formula & space group & system & theory & remark & result \\
\hline
Rb2LiTiCl6 & P-3m1 & neutral titanium self-interstitial (Ti_i), 30-atom simulation cell & HSE06 & - & computed gap between the highest occupied and lowest unoccupied levels 0.178 eV; net magnetic moment of the simulation cell (spin only) 5 μ_B; maximum local spin moment 1.493 μ_B \\
ordered Ga1.5Al0.5NP & Amm2 & - & r2SCAN+SOC & - & computed gap between the highest occupied and lowest unoccupied levels 0.000 eV \\
Y4ZnSe3 & Pm-3m & nickel replacing zinc (NiZn), 1 in every 4 substituted & HSE06 & doubtful: the moment doesn't fit the electron count, so bands are partly filled on this k-mesh & computed gap between the highest occupied and lowest unoccupied levels 0.000 eV; net magnetic moment of the simulation cell (spin only) 1.755 μ_B; maximum local spin moment 0.114 μ_B \\
stannite Cu2ZnGeSe4 & I-42m & Pt substituting for Cu, 1 in 8 & HSE06 & - & computed gap between the highest occupied and lowest unoccupied levels 0.000 eV \\